Calculations on monolayer HfSe2 on a polar monolayer of α-In2Se3-type Al2Se3 (1×1 on 1×1 cells, the polar layer strained to fit, the polar layer's dipole towards HfSe2, which lies on its fourfold side) with rev-vdW-DF2 (remark: not checked against measurements; rough, as the gap is nearly or fully closed; sensitive to the choice of valence shells) yield an E_b of 18.70 meV/Å² and an interlayer spacing d (between the facing atomic planes) of 3.120 angstrom.
With HISS, we obtain for C on Ga's site with added H near the interface of Al2O3 on cation-terminated In0.5Ga0.5As(001) (depth 2.9 Å in In0.5Ga0.5As from interface 1, upper cation-terminated In0.5Ga0.5As(001)/Al2O3 interface) (remark: one site in one model; one charge is only metastable; includes a wider rearrangement of the stack; the defect moves or rebonds away from this site; the same calculation in HSE06 missed its lab check) a Fermi level position above the In0.5Ga0.5As VBM where the stable charge state changes between +1 and 0 of -0.28 eV, a Fermi level position above the In0.5Ga0.5As VBM where the stable charge state changes between 0 and -1 of 2.20 eV and a Fermi level position above the In0.5Ga0.5As VBM where the stable charge state changes between 0 and -2 of 1.51 eV.
Calculations on Ru substituting for Ti at the coincidence interface of C54 TiSi2(001) with Ti-terminated TiN(111) (one solute atom per 1.38 nm², matched at 7:19 surface cells, rotated by 4.2°, TiN strained by -3.1% and -3.6%, with a the shortest axis and c the longest) with r²SCAN (remark: this method missed its lab check; an idealized interface, with no sites tried inside the TiN; may not be fully relaxed; the host has moments that may be an artifact; the interface was relaxed in a higher electronic state; the conductor would break within itself first) yield a solute-induced change in the work of separation per solute atom in the Rice-Wang model, solute on the TiSi2 side after fracture (negative = embrittling) of 0.10 eV and a segregation-induced change in W_sep per unit area (solute staying on the TiSi2 fracture surface) of 0.01 J/m2.
With rev-vdW-DF2, we obtain for the reaction SiCl3OH* → SiCl3* + OH* on Mo/Si-terminated tetragonal MoSi2(110) (remark: not checked against measurements) a ΔE of reaction with adsorbates at infinite separation of 0.17 eV.
Calculations on Ni(PF3)4* → Ni(PF3)3* + PF3* over NiSi(111) terminated by Ni and Si, CH3 precoverage 3.9 nm⁻² (surface cell area 1.54 nm²) with r²SCAN+rVV10//rev-vdW-DF2 (remark: the same calculation in rev-vdW-DF2 missed its lab check on clean surfaces' barriers; the barrier may be too high, as the path starts above the reactants' lowest state) yield an activation energy from the adsorbed reactant of 1.39 eV and a transition-state energy relative to the gas-phase reactant of 0.81 eV.
Calculations on Fe on Ga's site next to Li on Ga's site in beta-Ga2O3 (space group C2/m) (charge -1, spin 2, on the Ga site with 4 O at a mean 1.84 Å and the Ga site with 6 O at a mean 2.00 Å, about C1 symmetry, nucleus: O with 1 Fe at 1.70 Å, 1 Ga at 2.03 Å and 1 Li at 2.09 Å, 1.7 Å from the atom with the most spin) with r²SCAN on HSE06 geometries (remark: in a test radical the isotropic part was over 25% off the all-electron value) yield a ¹⁷O isotropic hyperfine coupling constant of -10.2 MHz and a ¹⁷O dipolar hyperfine coupling T (A∥ = a_iso + 2T) of 10.2 MHz.
With optB86b-vdW, we obtain for a bilayer of GaSe-type Ga2SSe (S-Ga-Ga-Se from the bottom) on GaSe in AbbA BaaB stacking (stacking written from the bottom layer up, anion sites capitalized, lattice mismatch fully accommodated by strain) (remark: not checked against measurements) an electrostatic potential offset between vacuum plateaus (top minus bottom) of 236.7 mV, a frequency of the shearing vibration between rigid layers of 13.3 cm⁻¹ and a rigid-layer LBM frequency of 26.9 cm⁻¹.
Calculations on SiH3 on Si(111) terminated by one H atom per surface Si atom (molecular adsorption, coverage 0.87 nm⁻²) with r²SCAN+rVV10 (remark: at best metastable, as a reacted form is lower in r2SCAN+rVV10) yield a net atoms-in-molecules (Bader) charge on the adsorbate of 0.03 e, an adsorbate-induced shift of the vacuum level of 0.04 eV and an absolute Hirshfeld spin moment of the adsorbate of 0.76 μ_B.
Calculations on gaseous BMe(OiPr) (name: isopropoxo(methyl)boron) with G0W0@ωB97X-D3(BJ)//ωB97X-D3(BJ) (remark: not checked against measurements) yield an ionization energy of occupied level 1, counted from the highest, degenerate levels grouped of 7.4 eV, an ionization energy of occupied level 2, counted from the highest, degenerate levels grouped of 11.6 eV, an ionization energy of occupied level 3, counted from the highest, degenerate levels grouped of 12.0 eV, an ionization energy of occupied level 4, counted from the highest, degenerate levels grouped of 12.6 eV, an ionization energy of occupied level 5, counted from the highest, degenerate levels grouped of 13.1 eV and an ionization energy of occupied level 6, counted from the highest, degenerate levels grouped of 13.2 eV.
With transition-state theory on HSE06-D3(BJ)//r²SCAN+rVV10, we obtain for the etch step (*C)2Si(OH)2 + H2O(g) → (*C)Si(OH)3 + *CH (H2O breaking the Si-C back bond; once the site has reacted with 1 H2O) on hydrogen-terminated 4H-SiC(0001) with one Si-H bond per top-layer Si atom (0.98 nm² surface cell) (remark: r2SCAN+rVV10 missed its lab check on barriers; on the hexagonally stacked one of this polytype's two terraces) a base-10 logarithm of the reaction rate in s⁻¹ per unoccupied site, starting from the gaseous reactant at 1 Torr and 25 °C of -31.0, a base-10 logarithm of the reaction rate in s⁻¹ per unoccupied site, starting from the gaseous reactant at 1 Torr and 250 °C of -17.1, a base-10 logarithm of the reaction rate in s⁻¹ per unoccupied site, starting from the gaseous reactant at 1 Torr and 600 °C of -9.6, a log₁₀ of the surface reaction rate constant k (s⁻¹) from the adsorbed state at 25 °C of -26.9, a log₁₀ of the surface reaction rate constant k (s⁻¹) from the adsorbed state at 250 °C of -10.6 and a log₁₀ of the surface reaction rate constant k (s⁻¹) from the adsorbed state at 600 °C of -2.0.
Calculations on [Rh(cyclo-CCHCHCHCH)(CO)2] adsorbed on the (100) surface of rhodium with rev-vdW-DF2 (remark: this method missed its lab check; an adsorbate's ring lies on the surface, and has nearly left its metal) yield a formation energy relative to Rh(s), CH4(g), H2O(g) and H2(g) of 5.98 eV.
Calculations on an O atom (bonded to 1 In and 3 Zn at 1.96 to 2.23 Å) (the higher in coupling of 2 such) in amorphous In-Zn oxide (In:Zn = 1:2) (defect-free, quenched sample 4) with HSE06 on r²SCAN geometries (remark: such values missed their lab check; a learned potential made the glass) yield a C_Q(¹⁷O) of 2.79 MHz.
Calculations on the reaction Al(Cp)* → Al* + (Cp)* on Al-terminated NiAl(100) with harmonic transition-state theory on r²SCAN+rVV10//rev-vdW-DF2 (remark: the same calculation in rev-vdW-DF2 missed its lab check on barriers; the barrier may be far too high, as the path may not begin at the reactant's lowest pose) yield a log10 of the reverse reaction rate per site in s⁻¹ at unit coverages and 300 °C of -2.0 and a log10 of the reaction probability per gas-surface collision at 300 °C of 0.0.
Calculations on initially clean In0.5Ga0.5As(110) after adsorption of 1.4 Cl atoms per nm² (1.46 nm² surface cell) with r²SCAN+rVV10 (remark: a rebuilt layer, which a real surface needn't reach; the alloy is an ordered stand-in; this method missed its lab check on level shifts) yield a vacuum-level shift ΔE_vac from the unmodified surface, with the slab-interior potential as reference of 0.29 eV.
With r²SCAN, we obtain for Li diffusing by the vacancy mechanism in MoN (space group Pnma) (on the Mo site, paired with a V_Mo, axes b < c < a) (remark: not checked against measurements; the perfect host can distort, which makes this less sure; a structure wasn't relaxed in its final electronic state) a vacancy–solute binding energy, positive for attraction of -0.01 eV.
Calculations on a Si dangling bond (backed by three N) with added SH near the interface of Si3N4 on the polar faces of GaN (1.0 Å into the amorphous Si3N4 from interface 2, the N face, (000-1), of GaN against Si3N4) with HSE (remark: one site in one model; the site was built around H, so may be tight; a lower structure may be missing; the passivant also bonds to other atoms; a nearby site is lower; a lower state of another sort isn't counted; not checked against measurements) yield a SH binding energy (positive = bound) vs. the free radical, charge state 0 before and after of 2.73 eV and a binding energy (positive if bound) relative to a free SH radical, Fermi level at the CBM of GaN of 2.73 eV.